Calculated properties

cassiterite (SnO₂), (Al(Sn) + V(O)) complex, charge +1, atom: Sn with 5 O at 1.97 to 2.04 Å, 2.3 Å from the defect by r2SCAN ΔSCF (remark: such values missed their lab check, which had only other elements) => core-level Sn 3d binding-energy shift (relative to the perfect crystal) 0.88 eV, initial-state part of the Sn 3d shift (relative to the perfect crystal) 0.97 eV, final-state (screening) part of the Sn 3d shift (relative to the perfect crystal) -0.09 eV